First-principles data

two-atom system of uncharged Mn and Mo in free space, most stable electronic state found within the spin-unrestricted approach by scalar-relativistic r2SCAN → excess of α over β electrons at an interatomic distance of 0.25 Å 1, excess of α over β electrons at an interatomic distance of 0.3 Å 1, excess of α over β electrons at an interatomic distance of 0.35 Å 1, excess of α over β electrons at an interatomic distance of 0.4 Å 1, excess of α over β electrons at an interatomic distance of 0.45 Å 1, excess of α over β electrons at an interatomic distance of 0.5 Å 1
cubic BAs, W_{B}, q = -1, off-site relaxation to a geometry resembling W_i + neighboring vacancy, w/o free-carrier scattering by r2SCAN + T-matrix and Boltzmann transport (remark: this method missed its lab check on dopants that give free carriers; rough, as its electronic state depends on the k-points) → κ_L at 300 K with 1 × 10¹⁷ defects/cm³ 1370 W/m·K, lattice thermal conductivity (LTC) with 1 × 10^18 defects/cm^3 at T = 300 K 905 W/m·K, lattice heat conductivity for 1 × 10¹⁹ defects per cubic centimeter at 300 K 260 W/m·K, κ_ph (T = 300 K, N_def = 1 × 10²⁰ cm⁻³) 66.1 W/m·K
gaseous iPr, name: isopropyl radical by B2GP-PLYP-D3(BJ)//ωB97X-D3(BJ) → adiabatic IP 7.33 eV
AlN (wurtzite), Zn content 6.25% and Mo content 2.08% of cation sites, stress-free, one Al44Zn3MoN48 SQS, homogeneous ferroelectric reversal along the path through the layered-hexagonal nonpolar reference by HSE06 on r2SCAN+rVV10 geometries → theoretical electronic band gap (at the transition state) 1.46 eV